DFT results

r2SCAN gives orthorhombic Ti3MoSi2 (space group Fmm2, no. 42) an electronic density of states near the Fermi level (within about 0.2 eV) of 0.727 states/eV per atom.
HSE06 gives orthorhombic Y2PdAuAl4 (space group Amm2, no. 38) an electronic density of states near the Fermi level (within about 0.2 eV) of 0.199 states/eV per atom.
BEEF-vdW predicts that tetragonal AgSc2In (space group P4/mmm, no. 123) (at the lattice parameters of MgSc2In) has an electronic density of states near the Fermi level (within about 0.2 eV) of 1.248 states/eV per atom and a mean magnitude of the group velocity on the Fermi surface of 2.765 10⁵ m/s.
HSEsol predicts that BaCa4Cd (space group P4/mmm) (+1.5% biaxial strain in the (001) plane) has an electronic density of states near the Fermi level (within about 0.2 eV) of 0.892 states/eV per atom.
HSE06 gives VMoC2 (space group R3m) (on the lattice of TiMoC2) an electronic density of states near the Fermi level (within about 0.2 eV) of 0.407 states/eV per atom and a mean magnitude of the group velocity on the Fermi surface of 4.358 10⁵ m/s.
PBEsol+SOC gives trigonal Ta2W3CN4 (space group P3m1, no. 156) an electronic density of states near the Fermi level (within about 0.2 eV) of 0.318 states/eV per atom.
WC gives tetragonal ZrScAg8 (space group P4/m, no. 83) an electronic density of states near the Fermi level (within about 0.2 eV) of 0.245 states/eV per atom.
TM predicts that orthorhombic TiRu2RhAl2 (space group Cmmm, no. 65) (under uniaxial strain of -1.2% in the [010] direction) has an electronic density of states near the Fermi level (within about 0.2 eV) of 0.394 states/eV per atom.